First-principles data

CsN$_3$ in P4/mmm by PET-OMat-S (machine-learned potential) => energy of formation -0.2 eV per atom [measured: CsN3 (I4/mcm): formation enthalpy -2.4 kcal/mol (298 K)]
AuLaPbSeTe$_2$ in Cmcm by DFT-HSE06 => calculated band gap 1.3 eV
LiInK$_2$TeSe in I2$_1$2$_1$2$_1$, on the lattice of K2NaLiTeSe by BEEF-vdW => density of states within about 0.4 eV of the Fermi level 0.178 states/eV per atom
AlTlHgSeTe$_3$ in P1 by DFT-r2SCAN => lowest optical phonon at the zone centre (negative if imaginary) 34.42 cm⁻¹
Sc$_3$Gd$_3$TeO$_{12}$ in R3 by DFT-HSE06 => hole mass (harmonic mean over directions) 2.011 m_e, largest spin moment on one atom 6.912 μB, energy of mixing from Gd6TeO12 and Sc6TeO12 in the R-3 structure 26.46 meV/atom
GaSi$_5$ in P$\bar{3}$m1 by PET-MAD-S 1.6 (machine-learned potential) (remark: doubtful: it relaxed to a cell whose proportions differ from the given one's by over 8%) => volume 15 Å³ per atom
Ti5Ru in P4/mmm by revTPSS (remark: doubtful: it includes the strain energy of another functional's geometry) => energy of formation -0.2 eV per atom
Al$_3$MgSr in I$\bar{4}$m2 by DFT-PBEsol => volume 23 Å³ per atom
PdBaSi$_3$ in I4mm by HISS+SOC => density of states within about 0.2 eV of the Fermi level 0.305 states/eV per atom
zincblende ZnS, -2% uniaxial strain along [001] by PBEsol on HSE06 bands with spin–orbit coupling => electron mobility at 300 K (mean over directions) 447.6 cm²/(V s), electron mobility at 300 K (along the stress) 446.1 cm²/(V s), electron mobility at 300 K (across the stress, on average) 448.3 cm²/(V s), hole mobility at 300 K (mean over directions) 57.62 cm²/(V s), hole mobility at 300 K (along the stress) 69.00 cm²/(V s), hole mobility at 300 K (across the stress, on average) 51.93 cm²/(V s) [measured: unstrained ZnS (cubic, F-43m): electron mobility 165 cm²/(V s) (300 K), hole mobility 0.001 m²/(V s) (298 K)]
Ga$_3$ZnTi$_2$ in R$\bar{3}$m by DFT-HSE06 (remark: doubtful: it includes the strain energy of another functional's geometry) => energy of formation -0.3 eV per atom
LiSr$_2$O$_2$Br in R$\bar{3}$m by r2SCAN+D4 => mean electronic relative permittivity 3.067, long-wavelength refractive index (mean over directions) 1.751, birefringence (extraordinary less ordinary index) -0.097
Be$_3$HgS$_2$Se$_2$ in Cmm2 by DFT-PBEsol => static permittivity 10
PbGe3 in I-42d by DFT-HSE06 => volume 27 Å³ per atom
Al$_3$Rh$_2$IrRu$_3$Ti$_3$ in Imm2 by DFT-HSE06 => volume 14 Å³ per atom
CdZn2Se3 in Imm2 by DFT-PBEsol => lowest optical phonon at the zone centre (negative if imaginary) 49.45 cm⁻¹, mean lattice thermal conductivity at 300 K 7.636 W/(m K), mean lattice thermal conductivity at 300 K with a single isotope of each element 7.833 W/(m K)